Calculated properties

Q: What does DFT-r2SCAN give for Ca_{Al}-Ga_{Al} in alpha-Al2O3 (q = -1)?
A: The average partial charge from Bader analysis of 2 aluminum atoms 3.6 Å away from the defect center is 2.52 e and the net Bader charge of one oxygen atom located 4.9 Å from the centre of the defect is -1.68 e.

Task: estimate the DFT-r2SCAN result for Al_{Zn}-Cu_{Zn} in wurtzite ZnO (P63mc, hexagonal) (charge 0, atom: Al with 4 O at 1.75 to 1.80 Å, part of the defect).
Answer: Al Bader charge q (ground state) 2.47 e

Task: estimate the r2SCAN on r2SCAN+rVV10 geometries result for a surface Al atom (bonded to 3 N, and to Cl of the adsorbate; 1.5 Å below the adsorbate-free surface's top heavy atom) beside reacted BCl3 (split into BCl2F (with F from the slab, with no bond to the surface) and Cl (on Al)) on AlN(10-10), with one F on each top Al and one H on each top N (θ = 1.08 nm⁻²) (remark: other products may be lower).
Answer: ground-state q_Bader(Al) 2.40 e and Al Bader charge (core-hole state, incl. hole charge) 2.67 e

Task: estimate the DFT-r2SCAN result for Al_{Ti}-H_{i} in antiferrodistortive SrTiO3 (charge 0, atom: Al with 6 O at 1.86 to 1.95 Å, part of the defect).
Answer: Al Bader charge q (ground state) 2.52 e

Q: What does DFT-r2SCAN give for Si_{Al}-Si_{Al} in zinc-blende AlAs (F-43m, cubic) (q = 0)?
A: The average partial charge from Bader analysis of 2 aluminum atoms 4.4 Å away from the defect center is 1.99 e, the net Bader charge of one aluminum atom located 4.9 Å from the centre of the defect is 1.99 e, the net Bader charge of one arsenic atom located 5.0 Å from the centre of the defect is -1.99 e, the net Bader charge of one arsenic atom located 5.3 Å from the centre of the defect is -1.68 e and the average partial charge from Bader analysis of 2 arsenic atoms 5.5 Å away from the defect center is -1.98 e.

Q: What does DFT-r2SCAN give for Al_{Mg}-F_{O} in rock-salt MgO (charge 0, atom: Al with 5 O at 1.92 to 2.22 Å, part of the defect)?
A: The Al Bader charge q (ground state) is 1.33 e.

Task: estimate the r2SCAN on r2SCAN+rVV10 geometries result for a surface Al atom (bonded to 9 Al, and to Si of the adsorbate; level with the adsorbate-free surface's top heavy atom) beside the adsorbed product of the step SiH2Cl* → SiH2* + Cl* (earlier: SiH2Cl2 dissociates at its bond to Cl) on bare Al(111) slab (θ = 0.91 nm⁻²) (remark: the product may have lower forms).
Answer: ground-state q_Bader(Al) 0.32 e and Al Bader charge (core-hole state, incl. hole charge) -1.02 e

Q: What does DFT-r2SCAN give for aluminum diffusion via vacancies in cubic HfC (Fm-3m, cubic) (substituting for C, as a complex with a vacant C site)?
A: The q_Bader(Al) at the transition state is 0.30 e, the Al magnetic moment at the saddle point is 0 Bohr magnetons, the saddle-point relaxation volume is 18.9 Å3, the shortest Al–C separation in the transition-state geometry is 1.95 Å and the shortest Al–Hf separation in the transition-state geometry is 2.50 Å.

Task: estimate the r2SCAN on r2SCAN+rVV10 geometries result for an Al atom (bonded to 3 N, and to Ir of the surface) of intact adsorbed Al(NMe2)3 on bare Ir(111) (coverage 0.98 per nm²).
Answer: ground-state q_Bader(Al) 2.35 e, Al Bader charge (core-hole state, incl. hole charge) 2.19 e and increase in the adsorbate's Bader electron population with the core hole (an overestimate of the charge transfer) 1.10

Q: What does DFT-r2SCAN give for Al on Y's site next to interstitial O in cubic Y2O3 (Ia-3) (charge +2, on the Y site with 6 O at 2.25 to 2.33 Å, atom: Al with 5 O at 1.83 to 1.95 Å, part of the defect)?
A: The Al Bader charge q (ground state) is 2.49 e.